Simulation summary

RPA+ on r²SCAN's orbitals gives interstitial fluorine diffusion in corundum Al2O3 (q = +1) (remark: At the highest saddle the closed shell isn't the lowest electronic state; this method missed its lab check) a barrier height for (0 0 1) in-plane migration of 2.28 eV.
RPA+ on r²SCAN's orbitals gives interstitial platinum diffusion in β-Ga2O3 (q = 0) (remark: this method missed its lab check) a migration energy barrier in the [0 1 0] direction of 0.90 eV.
r²SCAN on a learned potential's paths gives vacancy-mediated beryllium self-diffusion in BeAs2 (beryllium arsenide) in C2/c, #15 (path: the easiest) an E_m of 1.92 eV.
r2SCAN meta-GGA predicts that Ag migration by the interstitial mechanism in CdTe in F-43m (zinc-blende, charge +1) has a 3D migration barrier of 0.14 eV.
r2SCAN meta-GGA gives interstitial manganese diffusion in bixbyite Y2O3 in Ia-3, #206 (q = +2, unpaired electrons: 5) a 3D migration barrier of 0.62 eV.
r2SCAN meta-GGA gives migration of the Ga_Ge–V_Ge pair in rutile GeO2 in P42/mnm, #136 (q = -5) (remark: The guest and the vacancy have formal charges of one sign, so they may repel, and be kept together only by the definition) an energy barrier for migration along [1 -1 0] of 2.71 eV, a highest saddle-point energy for solute jumps of 1.84 eV, an upper-bound estimate of the (1 1 0) in-plane migration energy barrier of 2.99 eV and an upper limit on E_mig for 3D diffusion of 3.15 eV.
r2SCAN meta-GGA gives interstitial hafnium diffusion in wurtzite BeO in P63mc, #186 (q = +4) a migration energy for two-dimensional diffusion in the (0 0 1) plane of 2.05 eV and an upper limit on E_mig for 3D diffusion of 2.12 eV.
r2SCAN meta-GGA gives He migration by the interstitial mechanism in TiN in Fm-3m (rock-salt) a 3D migration barrier of 0.80 eV.
r²SCAN on a learned potential's paths predicts that vacancy-mediated oxygen self-diffusion in rock-salt SrO in Fm-3m, #225 (ion charge: -2, path: the easiest) has an E_m of 1.65 eV.
HSE06 hybrid DFT predicts that interstitial indium diffusion in β-Si3N4 in P63/m, #176 (q = +1) has an energy barrier for migration along [0 0 1] of 0.05 eV.
r2SCAN meta-GGA predicts that migration of the Mo_Ag–V_Ag pair in fcc Ag in Fm-3m, #225 has a 3D migration barrier of 0.81 eV, a highest saddle-point energy for solute jumps of 0.81 eV, an activation energy for diffusion (E_a) of 1.66 eV, a vacancy formation energy of 0.86 eV and an E_b (solute–vacancy, positive = attractive) of 0.01 eV.
r2SCAN meta-GGA gives Mo migration by the interstitial mechanism in ZnS in F-43m (zinc-blende, charge 0) (remark: At the highest saddle the closed shell isn't the lowest electronic state; If the spin changes on the way, to 4 unpaired electrons, the barrier in r2SCAN could be as low as 0.73 eV; If the spin changes on the way, to 4 unpaired electrons, the barrier in HSE06 could be as low as 0.77 eV; If the spin changes on the way, to 2 unpaired electrons, the barrier in r2SCAN in the smaller cell could be as low as 1.20 eV) a 3D migration barrier of 1.91 eV.
RPA+ on r²SCAN's orbitals predicts that interstitial lanthanum diffusion in zinc-blende ZnSe (q = +3) (remark: this method missed its lab check) has a 3D migration barrier of 0.59 eV.
r2SCAN meta-GGA predicts that interstitial arsenic diffusion in wurtzite ZnO (q = +3) (remark: In r2SCAN a form with the displaced host atom further from the guest, or the host further rearranged, lies up to 0.4 eV below the lowest compact form; this method missed its lab check) has a barrier height for (0 0 1) in-plane migration of 0.90 eV.
r2SCAN meta-GGA gives B migration by the interstitial mechanism in AlN in P63mc (wurtzite, charge +3) a migration energy for two-dimensional diffusion in the (0 0 1) plane of 1.07 eV and an upper limit on E_mig for 3D diffusion of 2.14 eV.
RPA+ on HSE06's orbitals gives interstitial bromine diffusion in zinc-blende GaAs (q = +1) (remark: not checked against measurements) a 3D migration barrier of 1.13 eV.
HSE06 hybrid DFT predicts that interstitial zinc diffusion in zinc-blende BAs in F-43m, #216 (q = +2) has a 3D migration barrier of 1.52 eV.
r²SCAN on a learned potential's paths predicts that interstitial ruthenium diffusion in L12 NbRu3 in Pm-3m, #221 (path: the easiest) has an E_m of 0.56 eV.
RPA+ on r²SCAN's orbitals predicts that interstitial tin diffusion in ordered zinc-blende InGaAs2 (q = +2) (remark: In r2SCAN a form with the displaced host atom further from the guest, or the host further rearranged, lies up to 0.1 eV below the lowest compact form) has a barrier height for (0 0 1) in-plane migration of 0.84 eV.
HSE06 hybrid DFT predicts that interstitial chromium diffusion in hexagonal La2O3 in P-3m1, #164 (q = +3, unpaired electrons: 3) (remark: The lowest form's or the saddle's largest moves, in the smaller cell and then in HSE06, add up to over 0.8 Å, so HSE06's value is less sure) has a migration energy for two-dimensional diffusion in the (0 0 1) plane of 1.32 eV.
RPA+ on r²SCAN's orbitals gives interstitial nickel diffusion in bulk 2H-WSe2 (q = 0) (remark: this method missed its lab check) a barrier height for (0 0 1) in-plane migration of 1.11 eV.
RPA+ on HSE06's orbitals predicts that migration of the F_O–V_O pair in zircon-type HfSiO4 (q = +3) (remark: The guest and the vacancy have formal charges of one sign, so they may repel, and be kept together only by the definition; The r2SCAN search in 324 sites also met a path whose top is at only about 1.7 eV; this method missed its lab check) has a 3D migration barrier of 2.40 eV.
RPA+ on HSE06's orbitals gives interstitial palladium diffusion in 3C-SiC (q = 0) (remark: this method missed its lab check) a 3D migration barrier of 1.96 eV.
RPA+ on r²SCAN's orbitals predicts that H migration by the interstitial mechanism in YOF (rhombohedral, charge +1) (remark: this method missed its lab check) has a barrier height for (0 0 1) in-plane migration of 0.45 eV.
RPA+ on r²SCAN's orbitals gives migration of the Mg_Ga–V_Ga pair in wurtzite GaN (q = -4) (remark: The guest and the vacancy have formal charges of one sign, so they may repel, and be kept together only by the definition; this method missed its lab check) a barrier height for (0 0 1) in-plane migration of 2.24 eV.
RPA+ on r²SCAN's orbitals gives H migration by the interstitial mechanism in HfO2 (polar orthorhombic, charge +1) (remark: this method missed its lab check) a migration energy barrier in the [0 0 1] direction of 0.93 eV.
HSE06 hybrid DFT gives interstitial fluorine diffusion in bulk 2H-WS2 (q = -1) (remark: r2SCAN's barrier changed by -0.12 eV from the smaller supercell to the larger, so it may not be converged in the cell's size; this method missed its lab check) a barrier height for (0 0 1) in-plane migration of 1.27 eV.
RPA+ on r²SCAN's orbitals predicts that migration of the Sb_C–V_C pair in diamond-cubic C (q = -1) (remark: r2SCAN's barrier changed by -0.91 eV from the smaller supercell to the larger, so it may not be converged in the cell's size; r2SCAN's own value at that k-point differs by 0.68 eV from that with the cell's usual sampling, so the defect's levels disperse or its state differs; this method missed its lab check) has a 3D migration barrier of 10.22 eV.
RPA+ on HSE06's orbitals predicts that interstitial platinum diffusion in zinc-blende InP (q = 0) has a 3D migration barrier of 0.86 eV.
HSE06 hybrid DFT gives interstitial tin diffusion in rhombohedral LiTaO3 in R3c, #161 (q = +2) a 3D migration barrier of 3.85 eV.
r2SCAN meta-GGA predicts that interstitial chlorine diffusion in orthorhombic Si2N2O in Cmc21, #36 (q = +1) has an energy barrier for migration along [0 0 1] of 0.76 eV.
r2SCAN meta-GGA gives interstitial tungsten diffusion in zinc-blende ZnTe in F-43m, #216 (q = 0, unpaired electrons: 4) (remark: The search reached its limit of time before it had tried every likely hop, so a lower path is likelier than usual) a 3D migration barrier of 0.79 eV.